First-principles data

Calculations on a surface Ni atom (bonded to 5 Si, and to Cl of the adsorbate; level with the adsorbate-free surface's top heavy atom) beside intact adsorbed MoCl5 on bare NiSi(010), in the setting Pnma, whose b is the shortest axis (coverage 0.89 per nm²) with r2SCAN on r2SCAN+rVV10 geometries (remark: the thin slab distorts; the surface is metastable, as it has a lower form; partly dissociated, with a bond stretched by over 18%; at best metastable, as a reacted form is lower) yield a net Bader charge of the nickel atom in the ground state of -0.14 e and a final-state Bader charge of Ni, including the core-hole charge of 0.16 e. With r2SCAN on r2SCAN+rVV10 geometries, we obtain for a surface Ni atom (bonded to 6 Al and 4 Ni, and to Ta of the adsorbate; 0.1 Å below the adsorbate-free surface's top heavy atom) beside intact adsorbed TaCl5 on bare NiAl(110) (coverage 1.08 per nm²) a net Bader charge of the nickel atom in the ground state of -2.12 e and a final-state Bader charge of Ni, including the core-hole charge of -1.45 e. Calculations on a Ni-for-Ti substitution (NiTi) in TiB₂ (titanium diboride) (space group P6/mmm) with r2SCAN yield a q_Bader(Ni) of 0.43 e, a local magnetic moment on Ni of 0.0 μB, a trace of the relaxation volume tensor of -0.7 Å³ and a shortest Ni-B interatomic distance of 2.22 angstrom.